Computed values

With DFT (r2SCAN), we obtain for Zn substituting for Mn in MnAl in Pm-3m (1 in 16) a density of states within about 0.4 eV of the Fermi level of 0.491 states/eV per atom, a spin polarisation near the Fermi level of -40.21 %, a net spin moment of the cell of 47.86 μB and a largest spin moment on one atom of 3.411 μB. With v2-sregTM, we obtain for AuCa3In3Si2 in P-62m, No. 189 a density of states within about 0.4 eV of the Fermi level of 0.235 states/eV per atom.